formula; symmetry; case; method; remark; residual resistivity in the dilute limit (averaged over directions) [μΩ cm per at.%]
AuAl; P21/m, no. 11; vacancy-oxygen pair (Va_Al–O_i), vacancy on the 2e Al site whose nearest neighbor is Au at 2.59 Å, cell with β = 92°; LAK + defect scattering theory; "not checked against measurements; only metastable, as the same atoms are lower as a pair"; 29.9